First-principles data

We ran r²SCAN on an In atom (bonded to 5 O; to 4 O without the defect; 2.72 Å from the defect) at an O vacancy holding one H (charge -1; as H on metal; the missing O was bonded to 4 In; nearest metals In at 1.9 Å, In at 2.0 Å, In at 2.5 Å, In at 2.7 Å and Ga at 3.6 Å) in amorphous InGaZnO$_4$ with a low mass density of 5.53 g cm⁻³ (remark: such values missed their lab check, which had only other elements; a learned potential made the glass; metals trap two of the electrons, and in HSE06 such forms are almost never as stable as charge +1; includes a lasting rearrangement of the glass; the sign means little, as η is near 1) and found that its quadrupole coupling C_Q of ¹¹⁵In is 171 MHz and its field-gradient asymmetry η is 0.90.
We ran CCSD(T)//ωB97X-D3(BJ) on the electron-induced heterolytic dissociation AuCl(PH$_3$) → AuCl⁻ + PH$_3$⁺ in the gas phase (remark: not checked against measurements) and found that its thermochemical threshold energy at 0 K is 10.06 eV.
We ran transition-state theory on rev-vdW-DF2//r2SCAN+rVV10 on (cyclopentadienyl)tris(dimethylamido)hafnium adsorbed on a full inhibitor layer of butylphosphonic acid (bound by BuPO3H2 + OH* → PC4H10O3* + H2O; 3.4 per nm²) on amorphous SiO$_2$ with 4.1 OH/nm² (cell footprint 1.45 nm², gas pressure set to 10 Pa) (remark: not checked against measurements; one patch of a glass that a learned potential made; the slab has a lower form; with estimated vibrations) and found that its log10 of the equilibrium fractional coverage by the intact molecule, ignoring reactions (250 °C) is -10.0.
When the fcc Ir Σ9 (221)[1$\bar{1}$0] symmetrical tilt grain boundary containing B (with 1.13 solute atoms per square nanometre) is calculated with PBEsol (remark: the same calculation in r2SCAN missed its lab check), the segregation energy from its most stable site in bulk Ir (negative if bound) (most stable site) is -1.90 eV.
We ran rev-vdW-DF2 with HSE06 band edges on $\mathrm{P_{Sb}}$ in zincblende GaSb (chemical potentials referenced to the elemental phases) (remark: an unsure finite-size correction; not checked against measurements) and found that its formation energy with Fermi level in mid gap is -0.38 eV and its most stable charge with Fermi level in mid gap is 0.00 e.
We ran r²SCAN on an O atom (bonded to 3 Ga; 2.54 Å from the defect) at an O vacancy holding two H (charge +2; as one H on metal and a hydroxyl; the missing O was bonded to 3 Ga; nearest metals Ga at 1.8 Å, Ga at 1.9 Å, Ga at 2.2 Å, Ga at 2.8 Å and Ga at 2.9 Å) in am-Ga$_2$O$_3$ (remark: such values missed their lab check; a learned potential made the glass) and found that its quadrupole coupling C_Q of ¹⁷O is 6.49 MHz and its field-gradient asymmetry η is 0.36.
We ran PBEsol on a TiO$_2$/SiO$_2$ superlattice (rutile phase, (100) stacking) (P2/m phase, 3/3 cation-layer periodicity, no external stress) (remark: not checked against measurements) and found that its lowest zone-center optical phonon (36-atom cell, no LO-TO splitting) is 105 cm-1 and its highest zone-center optical phonon (36-atom cell, no LO-TO splitting) is 900 cm-1.
When a Zn atom (bonded to 4 O; 3.98 Å from the defect) at an O vacancy (charge 0; the missing O was bonded to 2 In and 2 Zn; nearest metals Zn at 1.6 Å, In at 2.0 Å, Zn at 2.1 Å, In at 2.3 Å and Zn at 3.4 Å) in amorphous In-Zn oxide (In:Zn = 1:1) is calculated with HSE06 on r2SCAN geometries (remark: such values missed their lab check; a learned potential made the glass; it may ionize in a larger cell), the quadrupole coupling C_Q of ⁶⁷Zn is -25.0 MHz.
We ran PBEsol on Hf$_{0.5}$Zr$_{0.5}$O$_2$:Ca (9.38 cat%) in the monoclinic P21/c phase with compensating V_O on 4.69% of sites (relaxed lattice parameters and positions (zero stress), one Zr$_{15}$Hf$_{14}$Ca$_3$O$_{61}$ SQS, no configurational averaging) (remark: not checked against measurements) and found that its mean optical permittivity is 4.90.
When the gas-phase dissociation PhSH⁺ → Ph⁺ + SH (parent molecule: benzenethiol) is calculated with ωB97M-V//ωB97X-D3(BJ) (remark: not checked against measurements), the dissociation energy at 0 K is 3.63 eV.
When Pd substituting for one Al atom at a depth of 2.8 Å in Al-terminated RuAl(100) is calculated with rev-vdW-DF2 (remark: this method missed its lab check on pure metals), the substitution energy (Pd taken from solid Pd, Al returned to solid Al) is 1.99 eV and the segregation energy (from the like site 5.8 Å deep, negative if this site is favored) is -0.27 eV.
We ran ωB97M-V//ωB97X-D3(BJ) on the gas-phase dissociative electron attachment e⁻ + AlMe2(OCH2CF3) → AlMe2 + OCH2CF3⁻ (remark: not checked against measurements) and found that its thermochemical threshold energy at 0 K is 2.80 eV.